At the GW (G₀W₀@r2SCAN) level, BeS (P42/mnm, tetragonal) shows a theoretical E_g (direct) of 5.646 eV.
At the HSE level, HfZnAg2Te4 (I-4, tetragonal) shows a theoretical E_g (direct) of 2.072 eV and an orientationally averaged effective hole mass (harmonic average) of 0.520 m_0.